| crystal | symmetry | case | method | remark | result |
|---|---|---|---|---|---|
| AgInSe2 | P42/m | +1% uniaxial strain along [100] | DFT-PBEsol | doubtful | hole eff. mass (directional harmonic avg.) 0.758 m₀ |
| W2MoSe6 | P-6m2 | at 1 GPa | mTASK | - | hole eff. mass (directional harmonic avg.) 0.834 m₀ |
| Xe | P63/mmc | - | DFT (LDA) | - | hole eff. mass (directional harmonic avg.) 1.117 m₀ |
| C10F8 | P21/c | at 1 GPa | r2SCAN+D3(BJ) | doubtful | hole eff. mass (directional harmonic avg.) 7.272 m₀ |
| C5H6N2O5 | P-1 | at 1 GPa | DFT (LDA) | - | hole eff. mass (directional harmonic avg.) 2.029 m₀ |
| CsSe3 | P-1 | +0.8% uniaxial strain along [001] | DFT (LDA) | - | hole eff. mass (directional harmonic avg.) 2.157 m₀ |
| C7H6ClN3O4S2 | P1 | +1.5% biaxial strain in the (001) plane | r2SCAN+D3(BJ)-ATM | doubtful | hole eff. mass (directional harmonic avg.) 5.741 m₀ |
| CdCN2 | R-3m | -1.6% biaxial strain in the (0001) plane | vdW-DF-cx | doubtful | hole eff. mass (directional harmonic avg.) 0.825 m₀ |
| YTaO4 | Cmc21 | +3% uniaxial strain along [001], other dimensions held | DFT-r2SCAN | doubtful | hole eff. mass (directional harmonic avg.) 3.052 m₀ |
| Rb2TaNbO6 | Imm2 | - | DFT-HSE06 | doubtful | hole eff. mass (directional harmonic avg.) 1.603 m₀ |
| SrCuSF | P4/nmm | -3.6% uniaxial strain along [001] | MS2 | - | hole eff. mass (directional harmonic avg.) 1.046 m₀; 50th-percentile optical transition energy 6.635 eV; total energy per atom referenced to zero strain 5.568 meV/atom; uniaxial stress (tension positive) -2.784 GPa |
| Al4GeO4 | Cmc21 | - | DFT-r2SCAN | doubtful | hole eff. mass (directional harmonic avg.) 4.292 m₀ |
| CdPb4Te2Se3 | Cm | - | DFT-r2SCAN | doubtful | hole eff. mass (directional harmonic avg.) 0.353 m₀ |
| Li4HF3 | Pm-3m | +1.5% uniaxial strain along [111], other dimensions held | WC | - | hole eff. mass (directional harmonic avg.) 2.101 m₀; total energy per atom referenced to zero strain 0.833 meV/atom; uniaxial stress (tension positive) 2.080 GPa |
| Li2MnSnS4 | Pc | - | DFT-r2SCAN | - | hole eff. mass (directional harmonic avg.) 0.924 m₀; largest single-site spin moment (m_max) 4.362 Bohr magnetons |
| CBr3F3Si | C2/m | - | vdW-DF-C09 | doubtful | hole eff. mass (directional harmonic avg.) 2.173 m₀ |